compound	space group	system	method	result
rhombohedral Ag₃Au₃O₄	No. 166	-	AM05	density of states within about 0.4 eV of the Fermi level 0.507 states/eV per atom; energy of mixing from Ag3O2 and Au3O2 in the R-3m structure -4.021 meV/atom
rhombohedral BaRhCu₂	No. 160	V_Rh× center, 32-atom supercell, referenced to the pure elements	r2SCAN	formation energy 0.88 eV